DFT results

amorphous SiO2 surface with an OH density of 4.1 nm⁻², bis(ethylcyclopentadienyl)ruthenium adsorbed on a full inhibitor layer of butylphosphonic acid (bound by BuPO3H2 + OH* → PC4H10O3* + H2O; 3.4 per nm²), 1.45 nm² cell, gas at 10 Pa; transition-state theory on optB88-vdW//r2SCAN+rVV10 (remark: not checked against measurements; one patch of a glass that a learned potential made; the slab has a lower form; with estimated vibrations); log10 θ_eq of the intact molecule at 250 °C, neglecting reactions: -5.1
amorphous HfO2 surface with an OH density of 6.7 nm⁻², (cyclopentadienyl)tris(dimethylamido)hafnium adsorbed on a full inhibitor layer of ethanol (bound by EtOH + OH* → C2H5O* + H2O; 5.9 per nm²), 1.19 nm² cell, gas at 10 Pa; transition-state theory on HSE06-D3(BJ)//r2SCAN+rVV10 (remark: not checked against measurements; one patch of a glass that a learned potential made; with estimated vibrations); log10 θ_eq of the intact molecule at 250 °C, neglecting reactions: -7.9
a-Si3N4 with 4.3 NH2/nm² and 4.3 NH/nm², TiCl4 adsorbed on a full inhibitor layer of acetic acid (bound by AcOH + NH2* → C2H3O2* + NH3; 4.3 per nm²), less one molecule per cell,, 1.16 nm² cell, gas at 10 Pa; transition-state theory on HSE06-D3(BJ)//r2SCAN+rVV10 (remark: not checked against measurements; one patch of a glass that a learned potential made; the slab has a lower form; with estimated vibrations); log10 θ_eq of the intact molecule at 250 °C, neglecting reactions: 0.0
clean Ru(0001) surface, bis(ethylcyclopentadienyl)ruthenium adsorbed on a full inhibitor layer of isopropanol (bound by iPrOH → C3H7O* + ½ H2; 3.8 per nm²), 1.57 nm² cell, gas at 10 Pa; transition-state theory on optB88-vdW//r2SCAN+rVV10 (remark: not checked against measurements; with estimated vibrations); log10 θ_eq of the intact molecule at 250 °C, neglecting reactions: -7.5